La2Hf2O5Se2 (I4/mmm) was studied in DFT-PBEsol, where its softest optical mode frequency at q = 0 (negative if unstable) equals 43.90 cm⁻¹, its average electronic part of the relative permittivity equals 5.803, its zero-frequency electronic refractive index (directional average) equals 2.409 and its birefringence n∥ − n⊥ relative to the optic axis equals -0.136.

Within HSE03, ZrSi₂C₃ (No. 25) is found to have a theoretical lowest direct band-gap energy E_dir of 1.372 eV.

Within SOGGA11, intermetallic YZrCu₂In₂ (No. 187) is found to have a mean density of states in a window of roughly ±0.2 eV centred on EF of 0.820 states/eV per atom.

Within r2SCAN+D3(BJ), In₂BiSbSe₄Te₂ (No. 8) (remark: without LO-TO splitting) is found to have a highest-frequency Γ mode without LO–TO splitting of 189 cm⁻¹.

Within PET-OMat-S (machine-learned potential), MnRhPtAl (F-43m) is found to have a softest optical mode frequency at q = 0 (negative if unstable) of 135.3 cm⁻¹.

Within DFT-PBEsol, Ga₂AlN₂As (No. 156) is found to have a volume per atom of 14 Å3/atom.

NaTlSe2 (P-6m2) was studied in PET-OMAD-S (machine-learned potential), where its volume per atom equals 28 Å3/atom.

Pb3Sn2Se4Te (R3m) was studied in DFT-PBEsol, where its bulk modulus equals 52 GPa.

Within TPSS, intermetallic TiTaMnNi (No. 216) is found to have a mean density of states in a window of roughly ±0.2 eV centred on EF of 1.126 states/eV per atom and an avg. Fermi velocity vF of 2.842 10⁵ m/s.

Within DFT (r2SCAN), Cs₅H₃F₂ (No. 12) ((001) biaxial strain, ε∥ = +2.4%, ε⊥ = 0) is found to have a softest optical mode frequency at q = 0 (negative if unstable) of 31.41 cm⁻¹, an average electronic part of the relative permittivity of 2.580 and a zero-frequency electronic refractive index (directional average) of 1.606.

intermetallic MgHfZrIn₃ (No. 139) was studied in DFT-PBEsol, where its volume per atom equals 21 Å3/atom.

Within DFT (LDA), KAgF₆ (potassium silver fluoride) (No. 166) (P = 1.5 GPa) is found to have an average electronic part of the relative permittivity of 3.254 and a zero-frequency electronic refractive index (directional average) of 1.804.

Within hybrid DFT (HSE06), BaAuIn3 (I4mm) (+1% biaxial strain in the (110) plane) is found to have a mean density of states in a window of roughly ±0.2 eV centred on EF of 0.354 states/eV per atom, an E(ε) − E(0) of 1.440 meV per atom and a mean in-plane stress σ∥ (positive = tensile) of 0.844 GPa.

Within DFT-PBEsol, Ca2Sc2O5 (P4/mmm) is found to have a theoretical lowest direct band-gap energy E_dir of 2.336 eV.

Within r2SCAN+D3(BJ), Li6YLuSb4 (C2/m) is found to have a ΔEf of -1.0 eV atom⁻¹.

Within SevenNet-l3i5 (machine-learned potential), intermetallic Ti₂Ag₅Au (No. 65) is found to have a VRH shear modulus G of 34.55 GPa, a Young's modulus E in the Hill approximation of 94.25 GPa, a highest Γ-point phonon frequency of the simulation cell of 193.8 cm⁻¹, an isotropic Poisson ratio (VRH) of 0.364, a speed of sound (longitudinal, polycrystalline) of 4.057 km s⁻¹ and a polycrystalline transverse sound velocity of 1.877 km s⁻¹.

Within DFT-PBEsol, LiMgSb (P63mc) is found to have an εs of 18.

Be2Sn2BiSb3 (C2) was studied in rev-vdW-DF2, where its mean density of states in a window of roughly ±0.2 eV centred on EF equals 0.027 states/eV per atom.

Within hybrid DFT (HSE06), V4Ir6AlIn (I4/mmm) is found to have a volume per atom of 14 Å3/atom.

Within DFT-PBEsol, intermetallic MnZnSn (No. 129) (at the lattice parameters of MnZnGe) is found to have a net magnetization of 0.7 Bohr magnetons per atom.

MnCo (Pmma) was studied in DFT (r2SCAN), where its mean density of states in a window of roughly ±0.2 eV centred on EF equals 0.827 states/eV per atom and its avg. Fermi velocity vF equals 3.137 10⁵ m/s.

Cd7ZnSe8 (P3m1) was studied in SG4, where its hole effective mass (harmonic mean over directions) equals 0.191 m0.

TiPtSi (titanium platinum silicide) (No. 216) ((110) biaxial strain, ε = +1%) was studied in GLLB-SC, where its theoretical lowest direct band-gap energy E_dir equals 2.210 eV.

Y₂NBr₃ (No. 12) was studied in hybrid DFT (HSE06), where its theoretical band gap equals 3.0 eV.